crystal; space group; system; theory; remark; result
ordered Ga0.8Al0.2P; Cm; -; SevenNet-0 (machine-learned potential); -; formation energy from the elements -0.5 eV/atom
YScAlN3; P3m1; -; PBE; -; formation energy from the elements -1.5 eV/atom
rutile MoO2; P42/mnm; +2.4% uniaxial strain along [001]; PBE; -; net spin moment 0.7 μ_B/atom
GeHf5N8; Pm; -; optB88-vdW; -; theoretical Eg^dir 1.353 eV
Pr2RhNi2Ga9; Cmcm; -; PBE; -; "unit cell dimension a 13.09 Å; unit-cell edge length b 7.618 Å; c-axis length 9.616 Å"
ordered Si0.5Ge0.5O2; Cmmm; -; HSE06@PBE; -; theoretical band-gap energy 5.4 eV
CeB6; Pm-3m; +1% [111] uniaxial strain; PBEsol+D3(BJ); doubtful; "DOS near EF (about ±0.2 eV) 0.691 states/eV per atom; spin polarisation near the Fermi level 59.06 %"
NiAgCu4Al2; R3m; -; PBE; -; average volume per atom 13 Å³ per atom
Pb7S5Te2; C2/m; -; r2SCAN+rVV10; -; theoretical band-gap energy 0.5 eV
Ba3HfTi2O9; Pmm2; (001) biaxial strain, ε = +0.8%; PBE; -; "strain energy 1.497 meV/atom; avg. in-plane stress (+ = tension) 2.354 GPa"
K2LiLuCl6; R-3m; -; MACE-MPA-0 (machine-learned potential); without LO-TO splitting; ω_max(Γ) 343 cm^-1
2H-SnS2; P-3m1; -; GLLB-SC; -; hole effective mass mh* harmonically averaged over directions 0.767 m0